* Pt₅Y₄Ca (No. 123): DFT-r2SCAN shear modulus 39.5 GPa, Young's modulus 105 GPa, Poisson ratio 0.33, density 10.8 g/cm³, hydrostatic bulk modulus 104 GPa, universal anisotropy index 0.02
* Ga₂MgS₄ (No. 15): DFT-r2SCAN electron density of states mass 0.29 m_e, effective density of conduction states at 300 K 4e+18 per cm³, distance to the next conduction band 0.40 eV, hole mass 3.3 m_e, hole density of states mass 3.5 m_e, effective density of valence states at 300 K 1.6e+20 per cm³